We ran r2SCAN+DMFT at 600 K with no U on the anions, paramagnetic, at long wavelengths on VP2O7 (space group P21) and found that its static electronic refractive index (DFT+DMFT) is 1.932. We ran r2SCANh on AgGaSe$_4$Zn$_2$ (space group I-4) and found that its total magnetic moment per atom is 0.0 Bohr magnetons per atom. When Ag$_2$S$_4$W (space group I-42m) is calculated with DD-r2SCANH with spin-orbit coupling, the E$_g$^dir − E$_g$ (DD-r2SCANH) is 0.37 eV. When BiCuO$_2$ (space group P2$_1$/m) is calculated with HSE06+D3, the atomic volume is 16 Å³/atom. When SiTaTm (space group P4/nmm) is calculated with r2SCAN, the heat of formation is -0.7 eV atom⁻¹. We ran PBEsol on Ge$_4$Pd$_4$Zr$_3$ (space group Immm) and found that its incompressibility is 166 GPa. When ErISe (space group Pmmn) is calculated with r2SCAN+rVV10 (remark: 4f moments left out), the total magnetic moment per atom is 0.0 Bohr magnetons per atom. We ran r2SCAN on GeO$_6$Si$_2$ (space group C2) and found that its ρ$_{calc}$ is 3.21 g/cc, its E$_{compound}$ − E$_{competing}$ phases is 29 meV per atom and its atomization energy per atom is 5.95 eV atom⁻¹.